Calculated properties

Compound; Symmetry; System; Theory; Remark; Electron work function [eV]
InTi4SbN2(11-20); P-6m2, #187; 4.7 Å film; DFT (PBEsol); -; 3.89
Sc2InN; Cmcm; (001) surface, 9.0 Å film; HSE12; -; 3.30
RhPd; P-3m1; (10-10) surface, 9.4 Å film; TM; -; 5.12
ZrTi2Ru3; P4/mmm; (110) surface, 8.8 Å film; DFT (PBEsol); -; 4.48
GaZnCuIr; -; (100)-cut slab, about 10 Å thick, with Ag for the outermost Cu; DFT-LDA; -; 4.63
Ga3InAsSb3(010); Cm, #8; 13.8 Å film; DFT (PBEsol); -; 4.28
Zr3Se4Te2; -; two-dimensional structure; DFT (PBEsol); -; 5.05
OsK2RbO4(100); I-4m2, #119; 12.7 Å film; WC; -; 3.01
GaPtGe(110); F-43m, #216; 6.3 Å film; HSE06 hybrid DFT; -; 4.67
RhIrBaSi2(100); I-4m2, #119; 6.1 Å film; r2SCAN meta-GGA; -; 3.45
Ag3Pt; -; (11-20)-cut slab, about 8 Å thick ({110} on the underlying cubic axes); HSEsol; -; 4.29
Pd4Au5; I4/mmm; (100) surface, 17.0 Å film; HSE03; -; 4.90
Zr3Hf2ScN6(010); C2/m, #12; 4.8 Å film; HSE06 hybrid DFT; -; 3.18
AlCuZr(11-20); P-6m2, #187; 4.2 Å film; r2SCAN meta-GGA; -; 4.19
Al3Ga2Zn2(100); C2/m, #12; 22.8 Å film; HSE06 hybrid DFT; -; 4.27
SnGa6(101); P4/nbm, #125; 11.8 Å film; mBEEF; doubtful; 4.34
trimanganese dinitride; -; (101)-cut slab, about 11 Å thick, with Cd for the outermost Mn; HSE03; doubtful: this k-mesh is coarse for a metal; 3.85
Ag2LaSi2(100); I4/mmm, #139; 6.4 Å film; SCAN+rVV10; -; 3.97
Sc4HfAl2; R-3m; (11-20) surface, 9.6 Å film; DFT (PBEsol); -; 3.61
Cu4Ag(001); C2/m, #12; 12.4 Å film; r2SCAN meta-GGA; -; 4.28
WNbTa2C4(110); P4mm, #99; 11.1 Å film; r2SCAN+SOC; -; 3.77
Zn2ZrY(110); P4/mmm, #123; 9.6 Å film; r2SCAN meta-GGA; -; 3.52
AlZr4(110); I4/m, #87; 5.0 Å film; DFT-LDA; -; 2.81
Zn5Co2La(010); Immm, #71; 10.8 Å film; r2SCAN+rVV10; -; 4.11
tungsten diarsenide(110); Cmc21, #36; 12.6 Å film; DFT (PBEsol); -; 3.71
Ge5Te6(110); C2/m, #12; 17.5 Å film; r2SCAN meta-GGA; doubtful: the cells may differ in a second way, such as a distortion that only some of them made, so their differences needn't come from the stated change; 4.93
Zn2AuY3(11-20); P-3m1, #164; 10.0 Å film; r2SCAN meta-GGA; -; 3.52
Ni5Mo(10-10); P-62m, #189; 11.3 Å film; DFT (PBEsol); -; 4.89
Al3Ga2IrSc3; -; (10-10)-cut slab, about 12 Å thick (on the ordered crystal's own axes), with In for the outermost Ga; BEEF-vdW; -; 3.97
ZnBa; -; (110)-cut slab, about 11 Å thick, with Zr for the outermost Ba; r2SCAN meta-GGA; -; 3.74
Mo6TaTi2(010); C2/m, #12; 13.2 Å film; r2SCAN+SOC; -; 4.71
hafnium triselenide; -; neutral missing Hf atom (VHf) in a sheet, 32-atom cell; r2SCAN+SOC; doubtful; 5.59